First-principles data

## low-density non-crystalline InGaZnO4 (mass density 5.53 g/cm³), O atom (neighbours Ga at 1.85 Å (which has 3 O), Zn at 1.94 Å (4 O), In at 2.12 Å (6 O); 2.89 Å from the defect) at an O vacancy (charge 0; the missing O was bonded to 1 In, 1 Ga and 1 Zn; nearest metals Ga at 1.6 Å, In at 1.8 Å, Zn at 1.9 Å, Zn at 3.1 Å and Zn at 3.1 Å), 1 eV broadening, energy scale calibrated to ZnO's measured peak
r²SCAN with a full core hole results
remark: not checked against measurements; a learned potential made the glass; includes a lasting rearrangement of the glass
peak cross-section of the O K-edge absorption (1st of 4 peaks): 0.76 Mb
peak cross-section of the O K-edge absorption (2nd of 4 peaks): 0.87 Mb
peak cross-section of the O K-edge absorption (3rd of 4 peaks): 0.71 Mb
peak cross-section of the O K-edge absorption (4th of 4 peaks): 0.40 Mb